First-principles data

At the PBEsol level, In_Al in Ba-Zn-Al-Sn compound BaZn2AlSn [I4mm, no. 107] (1/5 substitution) shows a substitution energy of -0.18 eV.
At the r2SCAN+rVV10 level, Re_Pt in Cu3Au-type Ni3Pt (1/8 substitution) shows a density of states within about 0.4 eV of the Fermi level of 1.192 states/eV per atom, a spin polarisation near the Fermi level of -54.07 %, a net spin moment of the cell of 19.76 μB and a largest spin moment on one atom of 0.852 μB.
At the SevenNet-0 (machine-learned potential) level, the (11-20) face of HoTlSe2 (holmium thallium selenide) [R-3m, no. 166] (4.1 Å thick) shows a surface energy of 0.37 J/m2.
At the r²SCAN level, the (001) face of CsTiTe2 (cesium titanium telluride) [C2/c, no. 15] (11.8 Å thick) shows a largest spin moment on one atom of 1.012 μB.
According to PBEsol+DMFT, CrNb5CN5 [Pm, no. 6] (remark: not the ground state) has a largest lasting moment of a d shell in the paramagnet of 2.858 μB and a largest instantaneous moment of a d shell of 3.117 μB.
At the PBEsol level, Co_Ti (12-fold site) in Ti5Te4 (titanium telluride) [I4/m, no. 87] (10% Co doping) shows a density of states within about 0.4 eV of the Fermi level of 0.811 states/eV per atom.
According to LDA (VWN), the Ta-Ni-Al compound Ta2NiAl3 [R-3m, no. 166] has a density of states within about 0.4 eV of the Fermi level of 0.572 states/eV per atom.
According to PBEsol, neutral V_Al (site 6 of 6) in Al3N2As [P3m1, no. 156] (supercell of 36 atoms) has a density of states within about 0.4 eV of the Fermi level of 0.122 states/eV per atom.